Q: What does r²SCAN+SOC give for CB electrons in AgZn2AlTe4 [I-42m]?
A: The Seebeck coefficient S at room temperature and doping concentration 1e+18 cm⁻³ is -238 μV K⁻¹, the Seebeck coefficient S at room temperature and doping concentration 1e+19 cm⁻³ is -86 μV K⁻¹ and the Seebeck coefficient S at room temperature and doping concentration 1e+20 cm⁻³ is -55 μV K⁻¹.

Task: estimate the r²SCAN+SOC result for electrons in BaRh2Ge2 [I4/mmm] (remark: The undoped crystal's own electrons and holes change the coefficient by 10 μV/K or more up to 10²⁰ per cm³ at 300 K, up to 10²¹ at 600 K and up to 10²¹ at 900 K, and the second set's often at heavier doping and lower temperature too. Those values hang on the overlap, and on giving electrons and holes the same relaxation time. HSE06 gives these bands no gap).
Answer: Seebeck coefficient S at room temperature and doping concentration 1e+18 cm⁻³ -1 μV K⁻¹, Seebeck coefficient S at room temperature and doping concentration 1e+19 cm⁻³ -1 μV K⁻¹, Seebeck coefficient S at room temperature and doping concentration 1e+20 cm⁻³ -1 μV K⁻¹ and Seebeck coefficient S at room temperature and doping concentration 1e+21 cm⁻³ -4 μV K⁻¹

Task: estimate the r²SCAN+SOC result for hole-type charge carriers in Sr7H12Cl2 [P-6].
Answer: Seebeck coefficient S at room temperature and doping concentration 1e+18 cm⁻³ 726 μV K⁻¹, Seebeck coefficient S at room temperature and doping concentration 1e+19 cm⁻³ 527 μV K⁻¹, Seebeck coefficient S at room temperature and doping concentration 1e+20 cm⁻³ 331 μV K⁻¹ and Seebeck coefficient S at room temperature and doping concentration 1e+21 cm⁻³ 141 μV K⁻¹

Q: What does r²SCAN+SOC give for hole-type charge carriers in lanthanum silver oxysulfide (LaAgOS) [P4/nmm]?
A: The Seebeck coefficient S at room temperature and doping concentration 1e+18 cm⁻³ is 556 μV K⁻¹, the Seebeck coefficient S at room temperature and doping concentration 1e+19 cm⁻³ is 360 μV K⁻¹, the Seebeck coefficient S at room temperature and doping concentration 1e+20 cm⁻³ is 176 μV K⁻¹ and the Seebeck coefficient S at room temperature and doping concentration 1e+21 cm⁻³ is 51 μV K⁻¹.

Q: What does HSE06+SOC give for hole-type charge carriers in Y4C3 [I-43d]?
A: The Seebeck coefficient S at room temperature and doping concentration 1e+18 cm⁻³ is 432 μV K⁻¹, the Seebeck coefficient S at room temperature and doping concentration 1e+19 cm⁻³ is 242 μV K⁻¹, the Seebeck coefficient S at room temperature and doping concentration 1e+20 cm⁻³ is 88 μV K⁻¹ and the Seebeck coefficient S at room temperature and doping concentration 1e+21 cm⁻³ is 23 μV K⁻¹.

Task: estimate the r²SCAN+SOC result for CB electrons in Li2IrGa [F-43m] (remark: The undoped crystal's own electrons and holes change the coefficient by 10 μV/K or more up to 10²¹ per cm³ at 300 K, up to 10²¹ at 600 K and up to 10²¹ at 900 K, and the second set's often at heavier doping and lower temperature too. Those values hang on the overlap, and on giving electrons and holes the same relaxation time. HSE06 gives these bands no gap).
Answer: Seebeck coefficient S at room temperature and doping concentration 1e+18 cm⁻³ -5 μV K⁻¹, Seebeck coefficient S at room temperature and doping concentration 1e+19 cm⁻³ -5 μV K⁻¹, Seebeck coefficient S at room temperature and doping concentration 1e+20 cm⁻³ -4 μV K⁻¹ and Seebeck coefficient S at room temperature and doping concentration 1e+21 cm⁻³ -4 μV K⁻¹

Q: What does r²SCAN+SOC give for CB electrons in Zr2Ni2InBi [I-42d] (remark: The undoped crystal's own electrons and holes change the coefficient by 10 μV/K or more up to 10¹⁹ per cm³ at 600 K and up to 10²⁰ at 900 K, and the second set's often at heavier doping and lower temperature too. Those values hang on the gap, and on giving electrons and holes the same relaxation time. HSE06 gives these bands a gap of 0.50 eV)?
A: The Seebeck coefficient S at room temperature and doping concentration 1e+18 cm⁻³ is -577 μV K⁻¹, the Seebeck coefficient S at room temperature and doping concentration 1e+19 cm⁻³ is -379 μV K⁻¹, the Seebeck coefficient S at room temperature and doping concentration 1e+20 cm⁻³ is -188 μV K⁻¹ and the Seebeck coefficient S at room temperature and doping concentration 1e+21 cm⁻³ is -46 μV K⁻¹.

Q: What does r²SCAN+SOC give for CB electrons in Cs2Pb(NO3)2Cl2 [I41/amd]?
A: The Seebeck coefficient S at room temperature and doping concentration 1e+18 cm⁻³ is -506 μV K⁻¹, the Seebeck coefficient S at room temperature and doping concentration 1e+19 cm⁻³ is -307 μV K⁻¹, the Seebeck coefficient S at room temperature and doping concentration 1e+20 cm⁻³ is -109 μV K⁻¹ and the Seebeck coefficient S at room temperature and doping concentration 1e+21 cm⁻³ is -9 μV K⁻¹.